At the DFT-r2SCAN level, the Al–C complex (Al(Si)–C(Si)) in 4H-carborundum (most favourable atomic arrangement for each defect charge) (remark: not checked against measurements) shows a V_rel (q = 0) of -6.3 Å3, a slope of the defect formation energy versus biaxial strain in the (001) plane (tensile positive) for charge state 0 of 181 meV/%, a strain sensitivity of the defect formation energy under [100] uniaxial tensile stress, signed minimum over orientations (q = 0) of 46 meV/% and a maximum ∂E_form/∂ε over orientations, uniaxial tension along [100] with lateral relaxation, charge state 0 of 117 meV/%.

At the DD-r2SCAN level, the Hf–vacancy complex (Hf(La)–v(La)) in hexagonal lanthanum(III) oxide (P-3m1, no. 164) (most favourable atomic arrangement for each defect charge) (remark: not checked against measurements) shows a relaxation volume of the defect with charge -3, electron chemical potential at the VBM of 4.3 Å3 and a ΔV_rel (q = -3, EF = EC) of 2.8 Å3.

According to DFT-r2SCAN, the Ga–Cu complex (Ga(Si)–Cu(i)) in α-quartz silicon dioxide (P3_221, no. 154) (most favourable atomic arrangement for each defect charge) (remark: not checked against measurements) has a relaxation volume of the defect with charge +1, electron chemical potential at the VBM of 14.4 Å3 and a ΔV_rel (q = +1, EF = EC) of 29.3 Å3.

At the DD-r2SCAN level, the Be–vacancy complex (Be(B)–v(N)) in cubic boron nitride (most favourable atomic arrangement for each defect charge) (remark: not checked against measurements) shows a relaxation volume of the defect with charge +1, electron chemical potential at the VBM of 3.4 Å3, a ΔV_rel (q = +1, EF = EC) of 4.0 Å3, a rate of change of the formation energy with equibiaxial tensile strain in (001), charge +1, Fermi level at the top of the valence band of -136 meV/%, a rate of change of the formation energy with uniaxial-stress tensile strain along [110], q = +1, Fermi energy at the valence band edge, lowest value over orientations of -97 meV/% and an upper limit over orientations of the formation energy vs. tensile strain slope, uniaxial stress along [110], charge +1, Fermi energy at the valence band edge of -41 meV/%.

According to DFT-PBEsol, the S–vacancy complex (S(P)–v(P)) in 3C-gallium(III) phosphide (ground-state configuration along the migration path) (remark: a rival form or path lies close; not checked against measurements) has a relaxation volume of the defect with charge -2, electron chemical potential at the VBM of -12.1 Å3 and a ΔV_rel (q = -2, EF = EC) of -5.3 Å3.

At the DFT-HSE06 level, F on O's site next to P on Si's site in ZrSiO4 (I41/amd) (in its lowest form at each charge) (remark: the pair may not be bound; not checked against measurements) shows a relaxation volume of the defect with charge +2, electron chemical potential at the VBM of 1.6 Å3, a ΔV_rel (q = +2, EF = EC) of 10.4 Å3, a rate of change of the formation energy with equibiaxial tensile strain in (001), charge +2, Fermi level at the top of the valence band of -40 meV/%, a rate of change of the formation energy with uniaxial-stress tensile strain along [100], q = +2, Fermi energy at the valence band edge, lowest value over orientations of -47 meV/% and an upper limit over orientations of the formation energy vs. tensile strain slope, uniaxial stress along [100], charge +2, Fermi energy at the valence band edge of 8 meV/%.

According to DFT-PBEsol, interstitial Hf (Hf(i)) in theta-aluminium oxide (C2/m, no. 12) (ground-state configuration along the migration path) (remark: depends on the cell's size; a rival form or path lies close; not checked against measurements) has a relaxation volume of the defect with charge +2, electron chemical potential at the VBM of 27.5 Å3 and a ΔV_rel (q = +2, EF = EC) of 41.9 Å3.

At the DD-r2SCAN level, the Ba–Sn complex (Ba(Hf)–Sn(Hf)) in monoclinic hafnium dioxide (most favourable atomic arrangement for each defect charge) (remark: not checked against measurements) shows a relaxation volume of the defect with charge -1, electron chemical potential at the VBM of 19.7 Å3 and a ΔV_rel (q = -1, EF = EC) of 18.4 Å3.